Crystal, Space group, Method, Result
Ba₆IrP, #162, r2SCAN+rVV10, plasma energy ħω_p 1.65 eV; √⟨v_F²⟩ 2.73 ×10⁵ m/s; electrical resistivity times electron MFP 53.4 ×10⁻¹⁶ Ω m²; minimum plasma energy ħω_p 1.29 eV; maximum plasma frequency 2.20 eV; resistivity–mean free path product along the best axis 31.0 ×10⁻¹⁶ Ω m²
Y₂Mg₃Pd₂, #12, DFT-r2SCAN, occupation n_4d per Y atom 2.3; EF-referenced center of mass of the occupied Y 4d partial DOS -1.87 eV; occupation n_4d per Pd atom 9.5; EF-referenced center of mass of the occupied Pd 4d partial DOS -3.45 eV
AuInCr₄S₈, #216, DFT-r2SCAN, m*_DOS (electrons) 0.094 m_e; Nc at 300 K 7.2e+17 per cm³; energy of the next same-spin conduction band above the lowest conduction band 1.06 eV; spin splitting between the conduction band edges 0.84 eV; hole effective mass 2.4 m_e; mdh* 4.8 m_e
MoCoP₂, #62, DFT-r2SCAN, maximum ρλ over the transport axes 39.5 ×10⁻¹⁶ Ω m²
manganese selenite (MnSeO₃), #14, r2SCAN+U, mean Bader basin volume V_Bader of Mn 10.7 Å3; mean Bader basin volume V_Bader of Se 16.6 Å3; mean Bader basin volume V_Bader of O 15.0 Å3
Ni₈GaGe₂, #12, DFT-r2SCAN, spectral extent of optical hyperbolicity 0.00 eV; mean imaginary part of the interband dielectric function from 800 to 2500 nm 40
Ba₂B₅O₉(OH), #14, r2SCAN shifted to the HSE06 gap, refractive index n (λ → ∞) 1.64; high-frequency relative permittivity 2.68; refractive index at 589 nm 1.65; Δn(λ → ∞) 0.043; birefringence at 589 nm 0.045; Abbe number 75
Mg2In, Pmmn, DFT-r2SCAN, bare conduction-electron plasma energy Ep 6.73 eV; minimum Drude plasma frequency over polarization directions 5.70 eV; lowest plasmon energy 11.46 eV; localised surface plasmon Q factor (−ε1/ε2) for 633 nm light 1.0; percentage of solar radiation absorbed by an opaque slab 22 %; daylight transmittance of a 10 nm film 12 %